| formula | symmetry | case | method | remark | result |
|---|---|---|---|---|---|
| Nb4V2Si5 | Ibam | r2SCAN-relaxed structure, c < a < b | HSE06 | - | Sharvin conductance per unit area through the (111) plane 0.424 ×10¹⁵ S/m² |
| CrB-type yttrium monosilicide | - | - | TASK | not checked against measurements | Sharvin conductance per unit area through the (001) plane 0.683 ×10¹⁵ S/m²; Sharvin conductance per unit area through the (100) plane 0.179 ×10¹⁵ S/m²; Sharvin conductance per unit area through the (010) plane 0.269 ×10¹⁵ S/m²; Sharvin conductance per unit area through the (110) plane 0.198 ×10¹⁵ S/m²; Sharvin conductance per unit area through the (101) plane 0.525 ×10¹⁵ S/m²; Sharvin conductance per unit area through the (011) plane 0.647 ×10¹⁵ S/m² |
| LiPt | P-6m2 | at the r2SCAN equilibrium geometry | PBEsol | - | Sharvin conductance per unit area through the (0001) plane 0.258 ×10¹⁵ S/m²; Sharvin conductance per unit area through the (10-10) plane 0.885 ×10¹⁵ S/m²; Sharvin conductance per unit area through the (11-20) plane 0.937 ×10¹⁵ S/m²; Sharvin conductance per unit area through the (10-11) plane 0.795 ×10¹⁵ S/m² |
| SrCdGe | Pnma | r2SCAN structure, axes b < a < c | r²SCAN | its Fermi surface is small, so slight doping could change this greatly | Sharvin conductance per unit area through the (001) plane 0.0548 ×10¹⁵ S/m²; Sharvin conductance per unit area through the (100) plane 0.0353 ×10¹⁵ S/m²; Sharvin conductance per unit area through the (010) plane 0.0455 ×10¹⁵ S/m²; Sharvin conductance per unit area through the (110) plane 0.0434 ×10¹⁵ S/m²; Sharvin conductance per unit area through the (101) plane 0.0475 ×10¹⁵ S/m²; Sharvin conductance per unit area through the (011) plane 0.0486 ×10¹⁵ S/m² |
| Ba2Pd5Ge4 | Cmce | r2SCAN-relaxed structure, c < a < b | r²SCAN | - | Sharvin conductance per unit area through the (111) plane 0.294 ×10¹⁵ S/m² |
| NbPtSi | Pnma | after r2SCAN structural relaxation, unit cell with b < a < c | LAK | - | Sharvin conductance per unit area through the (111) plane 0.378 ×10¹⁵ S/m² |
| NbPS | Immm | r2SCAN-relaxed structure, a < b < c | LAK | - | Sharvin conductance per unit area through the (001) plane 0.174 ×10¹⁵ S/m²; Sharvin conductance per unit area through the (100) plane 0.363 ×10¹⁵ S/m²; Sharvin conductance per unit area through the (010) plane 0.327 ×10¹⁵ S/m²; Sharvin conductance per unit area through the (110) plane 0.374 ×10¹⁵ S/m²; Sharvin conductance per unit area through the (101) plane 0.356 ×10¹⁵ S/m²; Sharvin conductance per unit area through the (011) plane 0.324 ×10¹⁵ S/m² |
| LuZn3 | Pnma | after r2SCAN structural relaxation, unit cell with b < a < c | LAK | - | Sharvin conductance per unit area through the (111) plane 0.510 ×10¹⁵ S/m² |